* KGaGeS$_4$ in P2$_1$: DFT (r2SCAN) calculated minimum direct band gap 2.99 eV
* LiTaWO$_6$ in R3: hybrid DFT (HSE06) calculated minimum direct band gap 4.24 eV
* CdZnTe$_2$ in I$\bar{4}$2d: hybrid DFT (HSE06) calculated minimum direct band gap 1.88 eV, calculated band gap in the presence of spin-orbit coupling 1.59 eV
* Ba$_3$ZrO$_5$ in I4/mcm: hybrid DFT (HSE06) calculated minimum direct band gap 4.14 eV